Calculated properties

Formula & Space group & Theory & Result \\
\hline
Na2PbGeCl6 & R3 & r²SCAN & formation energy from the elements -1.50 eV per atom \\
LaTaO4 & I4_1/a & evGW@r2SCAN & theoretical minimum direct band gap 7.934 eV \\
LaLuP2 & P4/mmm & GGA-PBEsol & B_0 83 GPa \\
Rb2AuBr & Cmcm & GGA-PBEsol & Debye temperature from elastic constants 118.9 K \\